Calculated properties

## a Si dangling bond (backed by two Si and one O) near the interface of SiO2 on Si(001) under 1.5% biaxial tension, 0.7 Å into the Si from interface 2, total charge 0, reaction: Si• + H2 → Si-H + H
RPBE results
remark: one path at one site in one model; the same calculation in HSE06 missed its lab check
ΔE_rxn (separated reactants → separated products): 1.41 eV

## SiO2 layer on Si0.75Ge0.25(110) strained to match silicon in-plane, Si dangling bond (backed by three Si, a centre of the Pb family) near the interface, 0.9 Å into the Si0.75Ge0.25 from interface 1, total charge 0, reaction: Si• + HCl → Si-Cl + H
LC-ωPBE results
remark: one path at one site in one model; not checked against measurements
ΔE_rxn (separated reactants → separated products): 0.68 eV

## undercoordinated Si atom with a dangling bond and bonds to one O and two Si near the dielectric-semiconductor interface in model 2 of the HfO2/SiO2/Si(001) stack, 0.5 Å into the Si from interface 4, the lower (001) face of Si against SiO2, total charge 0, reaction: Si• + H2 → Si-H + H
HISS results
remark: one path at one site in one model; the same calculation in HSE06 missed its lab check
ΔE_rxn (separated reactants → separated products): 0.82 eV

## a Ge dangling bond (backed by two Ge and one O) near the interface of HfO2 on Ge(001), 0.4 Å into the Ge from interface 2, the lower (001) face of Ge against HfO2, total charge 0, reaction: Ge• + HF → Ge-F + H
LC-ωPBE results
remark: one path at one site in one model; may include a change elsewhere in the stack; not checked against measurements
ΔE_rxn (separated reactants → separated products): 1.28 eV

## trivalent carbon defect bonded to three silicon atoms near the interface of SiO2 on the polar faces of 4H-SiC, 0.8 Å into the 4H-SiC from interface 2, the C face, (000-1), of 4H-SiC against SiO2, total charge 0, reaction: C• + H2 → C-H + H
HISS results
remark: one path at one site in one model; the same calculation in HSE06 missed its lab check
ΔE_rxn (separated reactants → separated products): 0.15 eV

## Si₂Ge≡Ge• centre near the SiO2/relaxed Si0.25Ge0.75(001) interface, 1.4 Å into the Si0.25Ge0.75 from interface 1, total charge 0, reaction: Ge• + HCl → Ge-Cl + H
DFT-r2SCAN results
remark: one path at one site in one model; not checked against measurements
ΔE_rxn (separated reactants → separated products): 1.53 eV

## Ge dangling bond back-bonded to three Ge atoms near the GeO2/Ge(001) interface, 1.5 Å into the Ge from interface 2, total charge 0, reaction: Ge• + H2 → Ge-H + H
DFT-r2SCAN results
remark: one path at one site in one model; not checked against measurements
ΔE_rxn (separated reactants → separated products): 1.57 eV

## threefold-coordinated N with a dangling bond (bonded to three Ga) near Si3N4/GaN interfaces on polar GaN faces, 0.8 Å into the GaN from interface 2, the N face, (000-1), of GaN against Si3N4, total charge 0, reaction: N• + H2 → N-H + H
LC-ωPBE results
remark: one path at one site in one model; not checked against measurements
ΔE_rxn (separated reactants → separated products): -0.44 eV